Simulation summary

CCSD(T)//ωB97X-D3(BJ) predicts that the gas-phase dissociation HMe-amd → Me-amd + H (parent molecule: N,N'-dimethylacetamidine) (remark: not checked against measurements) has a bond dissociation energy at 0 K of 4.04 eV. r2SCAN-D4//ωB97X-D3(BJ) gives the splitting of a free GeF<sub>4</sub>(PH<sub>3</sub>) molecule into neutral GeF<sub>3</sub>(PH<sub>3</sub>) and F fragments (remark: not checked against measurements) a bond dissociation energy at 0 K of 4.97 eV. ωB97M-V//ωB97X-D3(BJ) gives the gas-phase dissociation SeCl(SH) → Se(SH) + Cl (remark: not checked against measurements) a bond dissociation energy at 0 K of 2.39 eV. r2SCAN-D4//ωB97X-D3(BJ) gives the gas-phase dissociation PdMe → Pd + CH3 (remark: not checked against measurements) a bond dissociation energy at 0 K of 2.10 eV. CCSD(T)//ωB97X-D3(BJ) gives the splitting of a free PCl<sub>2</sub>Br molecule into neutral PClBr and Cl fragments (remark: not checked against measurements) a bond dissociation energy at 0 K of 3.19 eV. ωB97M-V//ωB97X-D3(BJ) gives the removal of OAc from gaseous Cu(OAc)<sub>2</sub> to leave Cu(OAc) (remark: not checked against measurements) a bond dissociation energy at 0 K of 3.61 eV. CCSD(T)//ωB97X-D3(BJ) predicts that AlCl2Br → AlCl2 + Br (gas phase) (remark: not checked against measurements) has a bond dissociation energy at 0 K of 4.25 eV. r2SCAN-D4//ωB97X-D3(BJ) predicts that the splitting of a free SiCl<sub>3</sub>(NH<sub>2</sub>) molecule into neutral SiCl<sub>2</sub>(NH<sub>2</sub>) and Cl fragments (remark: not checked against measurements) has a bond dissociation energy at 0 K of 4.61 eV.